gaseous MoF5(OH)⁻ (doublet, anion of: pentafluoro(hydroxo)molybdenum) was studied in ωB97X-D3(BJ), where its charge on the Mo atom from Hirshfeld population analysis (HPA) equals 0.86 e, its minimum Hirshfeld charge on a single F atom equals -0.34 e, its most positive Hirshfeld charge on a single F atom equals -0.29 e, its hydroxo ligand Hirshfeld charge q(OH) equals -0.26 e, its Hirshfeld atomic spin population of molybdenum equals 0.81 and its lowest Hirshfeld spin population on a single F atom equals -0.01.
gaseous MoClI (name: chloroiodomolybdenum) was studied in ωB97X-D3(BJ), where its charge on the Mo atom from Hirshfeld population analysis (HPA) equals 0.45 e, its charge on the Cl atom from Hirshfeld population analysis (HPA) equals -0.25 e, its charge on the I atom from Hirshfeld population analysis (HPA) equals -0.20 e, its Hirshfeld atomic spin population of molybdenum equals 3.74, its Hirshfeld atomic spin population of chlorine equals 0.13 and its Hirshfeld atomic spin population of iodine equals 0.12.
Within ωB97X-D3(BJ), gaseous MoO(OMe)2⁻ (doublet, anion of: dimethoxooxomolybdenum) is found to have a charge on the Mo atom from Hirshfeld population analysis (HPA) of 0.32 e, a q_Hirshfeld(terminal O on central Mo) of -0.50 e, a q_Hirshfeld per OCH₃ ligand of -0.41 e, a Hirshfeld atomic spin population of molybdenum of 0.91, a Hirshfeld spin population of the monatomic O ligand on the central Mo of -0.02 and a Hirshfeld spin population per methoxide ligand of 0.05.
Within ωB97X-D3(BJ), gaseous MoO2F2⁺ (doublet, cation of: difluorodioxomolybdenum) is found to have a charge on the Mo atom from Hirshfeld population analysis (HPA) of 1.33 e, a minimum Hirshfeld charge on a single O atom of -0.09 e, a most positive Hirshfeld charge on a single O atom of -0.01 e, a Hirshfeld charge q(F) per atom of -0.11 e, a Hirshfeld atomic spin population of molybdenum of -0.14 and a lowest Hirshfeld spin population on a single O atom of 0.31.
gaseous Mo(C2H4)(CO)3⁺ (doublet, cation of: tricarbonyl(ethylene)molybdenum) was studied in ωB97X-D3(BJ), where its charge on the Mo atom from Hirshfeld population analysis (HPA) equals 0.58 e, its sum of Hirshfeld atomic charges over the ethylene ligand equals 0.20 e, its minimum Hirshfeld charge on a single CO ligand equals 0.03 e, its max. signed Hirshfeld charge on one CO ligand equals 0.16 e, its Hirshfeld atomic spin population of molybdenum equals 0.76 and its Hirshfeld spin population on the ethylene ligand equals 0.02.
Within ωB97X-D3(BJ), gaseous Mo(NtBu)(NMe2)2 (name: (tert-butylimido)bis(dimethylamido)molybdenum) (remark: a ground state's spin is unsure) is found to have a charge on the Mo atom from Hirshfeld population analysis (HPA) of 0.42 e, a Hirshfeld charge on the NtBu ligand of -0.20 e and a charge per NMe2 ligand (Hirshfeld) of -0.11 e.
Within ωB97X-D3(BJ), gaseous Mo(O)Et (name: ethyloxomolybdenum) is found to have a charge on the Mo atom from Hirshfeld population analysis (HPA) of 0.52 e, a charge on the O atom from Hirshfeld population analysis (HPA) of -0.39 e, a Hirshfeld charge of the ethyl ligand of -0.12 e, a Hirshfeld atomic spin population of molybdenum of 2.79, a Hirshfeld atomic spin population of oxygen of 0.05 and a Hirshfeld spin population summed over the atoms of the ethyl ligand of 0.16.
gaseous MoO2(NMe2)2⁻ (doublet, anion of: bis(dimethylamido)dioxomolybdenum) was studied in ωB97X-D3(BJ), where its charge on the Mo atom from Hirshfeld population analysis (HPA) equals 0.73 e, its Hirshfeld charge q(O) per atom equals -0.52 e, its charge per NMe2 ligand (Hirshfeld) equals -0.34 e, its Hirshfeld atomic spin population of molybdenum equals 0.76, its Hirshfeld spin density on each oxygen atom equals 0.04 and its Hirshfeld spin on each dimethylamide ligand equals 0.08.
Within ωB97X-D3(BJ), gaseous MoO2ClI (name: chloroiododioxomolybdenum) is found to have a charge on the Mo atom from Hirshfeld population analysis (HPA) of 0.82 e, a Hirshfeld charge q(O) per atom of -0.30 e, a charge on the Cl atom from Hirshfeld population analysis (HPA) of -0.15 e and a charge on the I atom from Hirshfeld population analysis (HPA) of -0.07 e.